r2SCANh run on ScGaO3 (Pnma) finished: calculated bandgap energy = 5.7 eV
HSE06@PBE run on BiSnSbS₄, atomically thin sheet finished: calculated bandgap energy = 1.0 eV
DFT (LDA) run on trigonal Pb₃S₂Se (P3̄m1, no. 164) (remark: doubtful: the gap is so narrow that the bands may be crossed or inverted) finished: calculated bandgap energy = 0.0 eV
GFN1-xTB (tight binding) run on tungsten disulphide, atomically thin sheet, +3.2% uniaxial strain in its plane, at right angles to a shortest lattice vector finished: calculated bandgap energy = 1.9 eV